Simulation summary

compound	case	theory	remark	thermodynamic charge transition level ε(+1/0) referenced to the SnO valence band maximum [eV]
an O vacancy near the interface of amorphous Al2O3 on SnO(001)	4.9 Å into the amorphous Al2O3 from interface 2, at a site bonded to 3 Al	HISS	one site in one model; one charge is only metastable; the same calculation in HSE06 missed its lab check	-0.12